formula; space group; case; method; remark; result
bare CoSi2(111), ending in a Si-Co-Si trilayer; -; "surface Si atom (bonded to 3 Co and 2 Si, and to B of the adsorbate; level with the adsorbate-free surface's top heavy atom) beside reacted B2H6 (split into B2H5 (on Co and Si) and H (on Co)), coverage 0.91 per nm²"; r2SCAN on r2SCAN+rVV10 geometries; other products may be lower; "ground-state QTAIM charge of Si 0.93 e; Q_Bader of Si (final state, incl. core-hole charge) -0.36 e"
niobium; Im-3m; Si on a lattice site (SiNb); DFT (r2SCAN); -; "partial charge on silicon from Bader analysis -1.20 e; Si site moment, m(Si) 0.0 μB; defect relaxation volume -5.7 Å3; closest Si-Nb contact 2.84 Å"
surface of dried amorphous SiO2, with exposed Si atoms under strain and 1.4 free OH per square nanometre; -; "surface Si atom (bonded to 5 O; 2.0 Å below the adsorbate-free surface's top heavy atom) beside reacted CO2 (inserted into a surface Si-O bond), coverage 0.69 per nm²"; r2SCAN on r2SCAN+rVV10 geometries; "one small patch, and a learned potential made the glass; the surface is metastable, as it has a lower form; other products may be lower"; "ground-state QTAIM charge of Si 3.21 e; Q_Bader of Si (final state, incl. core-hole charge) 3.29 e"
dimerized Si(100) (2×1) with a monolayer of F, one on each dimer atom; -; "surface Si atom (bonded to F and 2 Si, and to C of the adsorbate; 1.4 Å below the adsorbate-free surface's top heavy atom) beside reacted acetic acid (inserted into a surface Si-Si bond), coverage 0.85 per nm²"; r2SCAN on r2SCAN+rVV10 geometries; other products may be lower; "ground-state QTAIM charge of Si 1.44 e; Q_Bader of Si (final state, incl. core-hole charge) 0.40 e"
dimer-reconstructed Si0.5Ge0.5(100) bearing OH on Si and H on Ge in all dimers, in an alternating left-right pattern along the row; -; "surface Si atom (bonded to Si and Ge, and to 2 O of the adsorbate; 2.5 Å below the adsorbate-free surface's top heavy atom) beside reacted O3 (split into 3 × O (on Si)), coverage 0.82 per nm²"; r2SCAN on r2SCAN+rVV10 geometries; "one random arrangement of the alloy; other products may be lower"; "ground-state QTAIM charge of Si 1.74 e; Q_Bader of Si (final state, incl. core-hole charge) 1.14 e"
4H-SiC; P63mc; interstitial H next to interstitial O, 4H polytype, charge -1; DFT (r2SCAN); -; "Bader charge of one Si atom 2.9 Å from the defect center 2.73 e; average partial charge from Bader analysis of 2 carbon atoms 3.2 Å away from the defect center -2.71 e; Bader charge of one C atom 3.4 Å from the defect center -2.72 e; average partial charge from Bader analysis of 2 silicon atoms 3.6 Å away from the defect center 2.75 e; Bader charge of one Si atom 3.8 Å from the defect center 2.73 e; Bader charge of one C atom 4.5 Å from the defect center -2.74 e"
ruthenium; P63/mmc; Si on a lattice site (SiRu); DFT (r2SCAN); -; "partial charge on silicon from Bader analysis 0.37 e; Si site moment, m(Si) 0.0 μB; defect relaxation volume -1.0 Å3; closest Si-Ru contact 2.64 Å"
clean NiSi(010) (Pnma setting, b the shortest axis); -; "surface Si atom (bonded to H, 4 Ni and Si; 0.1 Å above the adsorbate-free surface's top heavy atom) beside reacted SiH4 (split into SiH3 (on Ni and Si) and H (on Si)), coverage 0.89 per nm²"; r2SCAN on r2SCAN+rVV10 geometries; "the thin slab distorts; the surface is metastable, as it has a lower form; other products may be lower"; "ground-state QTAIM charge of Si 0.84 e; Q_Bader of Si (final state, incl. core-hole charge) -0.07 e"
bixbyite indium oxide; -; vacancy-Si pair (VO–SiIn), charge +3, on the In site with 6 O at 2.13 to 2.23 Å, atom: Si with 4 O at 1.66 to 1.69 Å, part of the defect; DFT (r2SCAN); -; Si Bader charge q (ground state) 3.17 e
(110) surface of molybdenum with a 2×1 superstructure of oxygen in threefold hollows at half-monolayer coverage; -; "Si atom (in ClH2Si; bonded to 2 H and Cl, and to O of the surface) of reacted SiH2Cl2 (split into ClH2Si (on O) and Cl (on Mo)), coverage 0.89 per nm²"; r2SCAN on r2SCAN+rVV10 geometries; other products may be lower; "ground-state QTAIM charge of Si 2.83 e; Q_Bader of Si (final state, incl. core-hole charge) 2.21 e; adsorbate Bader electron gain in the core-hole state (overstates charge transfer) 0.57"
bare Ir(111); -; "Si atom (in C3H9Si; bonded to 3 C, and to Ir of the surface) of reacted SiHMe3 (split into C3H9Si (on Ir) and H (on Ir)), coverage 0.98 per nm²"; r2SCAN on r2SCAN+rVV10 geometries; other products may be lower; "ground-state QTAIM charge of Si 2.53 e; Q_Bader of Si (final state, incl. core-hole charge) 1.45 e; adsorbate Bader electron gain in the core-hole state (overstates charge transfer) 1.01"
bare C54-phase TiSi2(001); -; "Si atom (in SiH3; bonded to 3 H, and to 2 Si and 2 Ti of the surface) of reacted Si2H6 (split into 2 × SiH3 (on Si and Ti)), coverage 0.64 per nm²"; r2SCAN on r2SCAN+rVV10 geometries; "the thin slab distorts; the surface is metastable, as it has a lower form; other products may be lower"; "ground-state QTAIM charge of Si 1.31 e; Q_Bader of Si (final state, incl. core-hole charge) -0.05 e; adsorbate Bader electron gain in the core-hole state (overstates charge transfer) 1.64"
(0001) face of beta-Si3N4 bearing 6.0 NH2 and 6.0 NH species per square nanometre; -; "Si atom (in Cl2HSi; bonded to H and 2 Cl, and to N of the surface) of the adsorbed product of the step N-H* + SiHCl3 → N-SiHCl2* + HCl, coverage 0.67 per nm²"; r2SCAN on r2SCAN+rVV10 geometries; the product may have lower forms; "ground-state QTAIM charge of Si 2.89 e; Q_Bader of Si (final state, incl. core-hole charge) 2.41 e; adsorbate Bader electron gain in the core-hole state (overstates charge transfer) 0.37"
ordered Hf0.5Zr0.5O2; Pc; Si-Si pair (SiHf–SiHf), polar orthorhombic phase, Hf and Zr in alternate (001) planes, charge 0, atom: Si with 5 O at 1.71 to 1.86 Å, part of the defect; DFT (r2SCAN); -; Si Bader charge q (ground state) 3.19 e
clean (110)-oriented RuAl surface; -; "Si atom (in C5H16NSi2; bonded to N and 3 C) of reacted SiMe3(NHSiMe3) (split into C5H16NSi2 (on Ru) and CH3 (on Ru)), coverage 1.00 per nm²"; r2SCAN on r2SCAN+rVV10 geometries; other products may be lower; "ground-state QTAIM charge of Si 2.86 e; Q_Bader of Si (final state, incl. core-hole charge) 2.11 e; adsorbate Bader electron gain in the core-hole state (overstates charge transfer) 0.57"
hafnium silicate; I41/amd; H-H pair (H_{i}–H_{i}), charge -2; DFT (r2SCAN); -; "Bader charge of one Si atom 1.1 Å from the defect center 3.12 e; average partial charge from Bader analysis of 2 oxygen atoms 1.9 Å away from the defect center -1.40 e; average partial charge from Bader analysis of 2 oxygen atoms 2.5 Å away from the defect center -1.46 e; average partial charge from Bader analysis of 2 oxygen atoms 2.6 Å away from the defect center -1.42 e; average partial charge from Bader analysis of 2 silicon atoms 2.7 Å away from the defect center 3.16 e; Bader charge of one Hf atom 2.9 Å from the defect center 2.72 e"